{"formula": "interstitial H atom near the interface of a GeO₂ layer on Ge(001)", "case": "on the a-GeO₂ side, 0.3 Å from interface 1, bonds: 1 O at charge +1, 1 Ge at charge -1", "xc": "TASK", "remark": "one site in one model; one charge is only metastable; includes a wider rearrangement of the stack; the H stays a proton, with its electrons on the stack's own atoms; not converged with the cell's size; the same calculation in HSE06 missed its lab check", "trap energy E_T − E_V for the +1/0 transition, referenced to the Ge valence band [eV]": 1.61, "trap energy E_T − E_V for the 0/-1 transition, referenced to the Ge valence band [eV]": -0.96}
{"formula": "interstitial H atom near the interface of a HfO₂ layer on Ge(001)", "case": "3.9 Å into Ge from interface 1, upper Ge(001)/HfO₂ interface, 1 Ge bonds at q = +1, 1 Ge bonds at q = -1", "xc": "HSE06", "remark": "one site in one model; one charge is only metastable; includes a wider rearrangement of the stack; not converged with the cell's size; its depth differs with its charge; this method missed its lab check", "trap energy E_T − E_V for the +1/0 transition, referenced to the Ge valence band [eV]": 2.94, "thermodynamic transition level (+1/0), energy below the conduction band minimum of Ge [eV]": -2.27, "(+1/0) charge transition level above the a-HfO₂ VBM [eV]": 4.78, "energy from the +1/0 transition level up to the amorphous HfO₂ CBM [eV]": 0.78, "trap energy E_T − E_V for the +1/-1 transition, referenced to the Ge valence band [eV]": 1.62, "thermodynamic transition level (+1/-1), energy below the conduction band minimum of Ge [eV]": -0.95}